First-principles data

orthorhombic CeRhZn (#62) by PBE -> average volume per atom 19.5 Å³ per atom